DFT results

Compound, Symmetry, Case, Method, Theoretical electronic band gap [eV]
YScO2, R-3m, "(11-20) surface, 10.6 Å film", HSE12s, 0.00